According to r2SCAN+rVV10, Ta3Te2 in P4/nmm, no. 129 has an elastic shear modulus of 22 GPa and an E-modulus of 59 GPa.
According to DFT-r2SCAN, Cs2SnF4 in Pmmn has an elastic shear modulus of 3 GPa and an E-modulus of 9 GPa.
At the r2SCAN+rVV10 level, OsGe2 in C2/m shows an elastic shear modulus of 122 GPa and an E-modulus of 301 GPa.
According to DFT-r2SCAN, GeNiSc in Pnma, no. 62 has an elastic shear modulus of 68 GPa and an E-modulus of 175 GPa.
According to DFT-r2SCAN, SrCa3Sn6Ge2P8 in R-3m has an elastic shear modulus of 37 GPa and an E-modulus of 89 GPa.
According to r2SCAN+rVV10, BaCdLa2Se5 in I4/mcm, no. 140 has an elastic shear modulus of 19 GPa and an E-modulus of 52 GPa.
According to DFT-PBEsol, Rh7AsP3 in I4/mmm has an elastic shear modulus of 65 GPa and an E-modulus of 174 GPa.
At the DFT-r2SCAN level, Pt3W in Cm, no. 8 shows an elastic shear modulus of 128 GPa and an E-modulus of 336 GPa.
According to DFT-r2SCAN, AlLiSb2Se2Sr3 in P2_1/c, no. 14 has an elastic shear modulus of 29 GPa and an E-modulus of 70 GPa.
According to r2SCAN+rVV10, matlockite-type ClNdO has an elastic shear modulus of 43 GPa and an E-modulus of 111 GPa.
At the DFT-r2SCAN level, FO47Sn16TcZr7 in Cm, no. 8 shows an elastic shear modulus of 96 GPa and an E-modulus of 248 GPa.
At the DFT-r2SCAN level, MgCr2Pd5Pt4 in P4/mmm shows an elastic shear modulus of 68 GPa and an E-modulus of 182 GPa.
At the DFT-r2SCAN level, AlAuSi in F-43m, no. 216 shows an elastic shear modulus of 22.5 GPa and an E-modulus of 63.4 GPa.
At the r2SCAN+rVV10 level, CaYZnSbO6 in Pc shows an elastic shear modulus of 67 GPa and an E-modulus of 177 GPa.
According to DFT-r2SCAN, Ni3Th in P6_3/mmc, no. 194 has an elastic shear modulus of 36.5 GPa and an E-modulus of 100 GPa.
At the DFT-r2SCAN level, Sc4C3 in I-43d shows an elastic shear modulus of 70.3 GPa and an E-modulus of 176 GPa.
At the r2SCAN+rVV10 level, Au3BiPd4Pt2 in P4mm, no. 99 shows an elastic shear modulus of 34 GPa and an E-modulus of 97 GPa.
At the DFT-r2SCAN level, CeMgNb6O24Sc4 in P-1, no. 2 shows an elastic shear modulus of 60 GPa and an E-modulus of 160 GPa.
At the DFT-r2SCAN level, KSe8Zr6 in P-3, no. 147 shows an elastic shear modulus of 35 GPa and an E-modulus of 90 GPa.
At the r2SCAN+rVV10 level, As5Ba2KMg2Mn3 in P4/nmm, no. 129 shows an elastic shear modulus of 26 GPa and an E-modulus of 66 GPa.
At the r2SCAN+U level, B2O4V in C2/c, no. 15 shows an elastic shear modulus of 132 GPa and an E-modulus of 325 GPa.
At the r2SCAN+rVV10 level, GaO4Ru in P2_1/c, no. 14 shows an elastic shear modulus of 94 GPa and an E-modulus of 249 GPa.
At the DFT-r2SCAN level, Co3ZnN in Pm-3m shows an elastic shear modulus of 109 GPa and an E-modulus of 280 GPa.
According to DFT-r2SCAN, N6Ta5 in P6_3/mcm, no. 193 has an elastic shear modulus of 179 GPa and an E-modulus of 449 GPa.